compound & theory & remark & result \\
\hline
F-43m TiCoSb(100) on P4/nmm SnO(001) & r²SCAN+rVV10 & - & work of separation per unit area 1.13 J m-2; shortest film–substrate distance 2.47 Å; interface dipole potential step ΔV -0.02 eV \\
Si(100)–PtSi interface, with Au segregation & r²SCAN with HSE06 band edges & this method failed its lab check & barrier height Φ_Bn 0.80 eV; barrier height Φ_Bp 0.32 eV \\
cubic BaSe(100) grown on orthorhombic Mg2SiO4(100) & r²SCAN+rVV10 & - & work of separation per unit area 1.09 J m-2; shortest film–substrate distance 2.48 Å; interface dipole potential step ΔV 0.26 eV \\
orthorhombic InGaN2(100) [wurtzite (11-20)] on a loellingite FeAs2(010) substrate & r²SCAN+rVV10 with HSE06 band edges & - & valence band offset ΔE_v (positive if lower in the substrate) -0.49 eV; conduction band offset ΔE_c (positive if lower in the substrate) -0.22 eV \\
diamond(110)–ScRu interface & r²SCAN with HSE06 band edges & this method failed its lab check & barrier height Φ_Bn 4.16 eV; barrier height Φ_Bp 1.13 eV \\
orthorhombic Ru2Si(001) on top of orthorhombic Ta3N5(001) & r²SCAN+rVV10 with HSE06 band edges & this method failed a lab check: a barrier's change between two metals on one substrate & barrier height Φ_Bn 0.32 eV; barrier height Φ_Bp 1.91 eV \\
F-terminated diamond(110)–TaNi2Ga interface & DFT-r2SCAN & - & interface energy per unit area -2.93 J m-2 \\
trigonal ZrSe2(0001) on an ε-GaSe(0001) substrate & r²SCAN+rVV10 with HSE06 band edges & - & valence band offset ΔE_v (positive if lower in the substrate) -0.34 eV; conduction band offset ΔE_c (positive if lower in the substrate) -1.27 eV \\
interface of GaAs1−xPx (x = 0.125) with AlxGa1−xAs (x = 0.25) grown on GaAs(001) & HSE06 + spin-orbit coupling & - & conduction band offset ΔE_c (positive if lower in the first layer) 0.111 eV; valence band offset ΔE_v (positive if lower in the second layer) 0.112 eV; calculated energy gap of the first layer 1.401 eV; calculated energy gap of the second layer 1.623 eV \\
C2/c Y2SiO5(11-1) on P41212 TeO2(100) & r²SCAN+rVV10 with HSE06 band edges & - & valence band offset ΔE_v (positive if lower in the substrate) -0.24 eV; conduction band offset ΔE_c (positive if lower in the substrate) 2.20 eV \\
ferroelectric orthorhombic HfO2(110) grown on orthorhombic Si2CN4(100) & r²SCAN+rVV10 & - & work of separation per unit area 2.20 J m-2; shortest film–substrate distance 1.63 Å; interface dipole potential step ΔV -1.09 eV \\
SiGe(110)–PtSn2 interface & r²SCAN with HSE06 band edges & this method failed its lab check & barrier height Φ_Bn 0.79 eV; barrier height Φ_Bp 0.24 eV \\